Calculations on TiO2:Al,Sb (rutile, 4 Al_Ti + 4 Sb_Ti in 8 f.u.) (lowest arrangement found, stress-free, space group P-421m, the ideal rutile cell's axes a ≤ b) with PBEsol on r²SCAN+rVV10 geometries (remark: not checked against measurements) yield an avg. Al Born effective charge (BEC, aa component) of 2.99 e, a mean Born charge of aluminum in the b direction of 2.99 e, an average c-axis Born charge of aluminum of 3.61 e, an avg. Sb Born effective charge (BEC, aa component) of 4.86 e, a mean Born charge of antimony in the b direction of 4.86 e and an average c-axis Born charge of antimony of 4.66 e.
With PBEsol on r²SCAN+rVV10 geometries, we obtain for rutile TiO2 with 2 Al for Ti and 1 O vacancy in 16 formula units (lowest arrangement found, (101) film at +1% biaxial strain, space group P1, the ideal rutile cell's axes) (remark: not checked against measurements; the rutile cell can't hold a distortion that may lower it; for one orientation of the dopants) an avg. Al Born effective charge (BEC, aa component) of 3.91 e, a mean Born charge of aluminum in the b direction of 3.92 e, an average c-axis Born charge of aluminum of 3.48 e, an avg. Ti Born effective charge (BEC, aa component) of 5.39 e, a mean Born charge of titanium in the b direction of 5.43 e and an average c-axis Born charge of titanium of 7.08 e.
Calculations on rutile TiO2 with 1 Al for Ti and 1 F for O in 8 formula units (lowest arrangement found, (001) film at -2% biaxial strain, space group Cm, the ideal rutile cell's axes a ≤ b) with PBEsol on r²SCAN+rVV10 geometries (remark: not checked against measurements) yield an avg. Al Born effective charge (BEC, aa component) of 3.62 e, a mean Born charge of aluminum in the b direction of 3.62 e, an average c-axis Born charge of aluminum of 3.83 e, an avg. Ti Born effective charge (BEC, aa component) of 5.98 e, a mean Born charge of titanium in the b direction of 5.98 e and an average c-axis Born charge of titanium of 6.88 e.
Calculations on rutile TiO2 with 2 Al for Ti and 1 O vacancy in 16 formula units (lowest arrangement found, (110) film strained 50% of the way to the lattice of RuO2, space group Cm, the ideal rutile cell's axes a ≤ b) with PBEsol on r²SCAN+rVV10 geometries (remark: not checked against measurements; the rutile cell can't hold a distortion that may lower it; for one orientation of the dopants) yield an avg. Al Born effective charge (BEC, aa component) of 3.95 e, a mean Born charge of aluminum in the b direction of 3.95 e, an average c-axis Born charge of aluminum of 3.49 e, an avg. Ti Born effective charge (BEC, aa component) of 5.56 e, a mean Born charge of titanium in the b direction of 5.56 e and an average c-axis Born charge of titanium of 6.81 e.